Calculations on potassium manganese fluoride (K₃Mn₄F₁₂) (Im3̄m) with r2SCAN+U yield an enthalpy of formation of -3.0 eV atom⁻¹. Calculations on lanthanum molybdenum fluoride (LaMo₂F₁₁) (Ibam) with r2SCAN+U yield an enthalpy of formation of -3.2 eV atom⁻¹. With DFT (r2SCAN), we obtain for LaZr4Zn5 (P4/mmm) an enthalpy of formation of -0.3 eV atom⁻¹. With DFT (r2SCAN), we obtain for barium iron germanide (BaFe₃Ge₂) (P6₃/mmc) an enthalpy of formation of -0.2 eV atom⁻¹. Calculations on lanthanum iridium silicide (LaIr₄Si₂) (P4₂/mnm) with DFT (r2SCAN) yield an enthalpy of formation of -0.8 eV atom⁻¹. With r2SCAN+rVV10, we obtain for NaMn2GaSe4 (Pmn21) an enthalpy of formation of -0.9 eV atom⁻¹. Calculations on the Ca-Au-Ga-Al compound Ca₂AuGa₄Al₃ (P4̄m2) with DFT (r2SCAN) yield an enthalpy of formation of -0.4 eV atom⁻¹. Calculations on the V-Fe compound V₁₁Fe (Immm) with DFT (r2SCAN) yield an enthalpy of formation of 0.0 eV atom⁻¹. Calculations on Ag₂Ba₂F₂SSe (P4mm) with DFT (r2SCAN) yield an enthalpy of formation of -2.3 eV atom⁻¹. Calculations on manganese indium iodide (Mn₃InI₈) (R3̄m) with r2SCAN+U+rVV10 yield an enthalpy of formation of -0.7 eV atom⁻¹. With r2SCAN+rVV10, we obtain for CrSSe (R3m) an enthalpy of formation of -0.7 eV atom⁻¹. Calculations on Sc5NiIr4 (P4/mmm) with DFT (r2SCAN) yield an enthalpy of formation of -1.0 eV atom⁻¹. Calculations on VWMo (C2/m) with DFT (r2SCAN) yield an enthalpy of formation of -0.1 eV atom⁻¹. With r2SCAN+rVV10, we obtain for CaCl₃FTl₂ (Immm) an enthalpy of formation of -2.2 eV atom⁻¹. Calculations on Li₃Cm(BO₃)₂ (P2₁/c) with DFT (r2SCAN) yield an enthalpy of formation of -2.7 eV atom⁻¹. Calculations on silver palladium ruthenium fluoride (Ag₂PdRuF₈) (P1̄) with DFT (r2SCAN) yield an enthalpy of formation of -1.6 eV atom⁻¹. Calculations on the Fe-Ni-Pd compound Fe₂Ni₃Pd₃ (Pmmm) with DFT (r2SCAN) yield an enthalpy of formation of -0.1 eV atom⁻¹. Calculations on manganese indium aluminum selenide (MnIn₂AlSe₆) (C2/c) with r2SCAN+rVV10 yield an enthalpy of formation of -0.7 eV atom⁻¹. With r2SCAN+rVV10, we obtain for rubidium calcium aluminum telluride (RbCaAlTe₃) (Cmcm) an enthalpy of formation of -1.3 eV atom⁻¹. With r2SCAN+rVV10, we obtain for manganese tin telluride (MnSnTe₄) (P2/m) an enthalpy of formation of -0.2 eV atom⁻¹. With r2SCAN+rVV10, we obtain for rubidium potassium mercury oxide (RbKHgO) (Imm2) an enthalpy of formation of -0.8 eV atom⁻¹. Calculations on cesium silver niobium bromide (CsAg₂NbBr₈) (P1̄) with r2SCAN+rVV10 yield an enthalpy of formation of -1.0 eV atom⁻¹. With DFT (r2SCAN), we obtain for YSc2HfS6 (R3) an enthalpy of formation of -2.1 eV atom⁻¹. With r2SCAN+rVV10, we obtain for MnZr6Cl15 (Im-3m) an enthalpy of formation of -2.0 eV atom⁻¹. Calculations on thorium iron hydride (Th₂Fe₁₇H₃) (R3̄m) with DFT (r2SCAN) yield an enthalpy of formation of 0.0 eV atom⁻¹. With DFT (r2SCAN), we obtain for Co3Pt5 (Cmmm) an enthalpy of formation of -0.1 eV atom⁻¹. Calculations on DyMg (Pm-3m) with DFT (r2SCAN) yield an enthalpy of formation of -0.1 eV atom⁻¹. Calculations on the Mn-Co-Al compound Mn₂Co₃Al (Cmmm) with DFT (r2SCAN) yield an enthalpy of formation of -0.3 eV atom⁻¹. With DFT (r2SCAN), we obtain for F₁₅Se₁₆Y₁₆ (Pm) an enthalpy of formation of -3.1 eV atom⁻¹. Calculations on promethium terbium holmium nitride (PmTb₂HoN₄) (P2/m) with DFT (r2SCAN) yield an enthalpy of formation of -1.9 eV atom⁻¹. With r2SCAN+rVV10, we obtain for C₄H₄ClN₃ (Cmce) an enthalpy of formation of -0.1 eV atom⁻¹. Calculations on CuMgO₈Se₂ (P2₁/c) with DFT (r2SCAN) yield an enthalpy of formation of -1.1 eV atom⁻¹.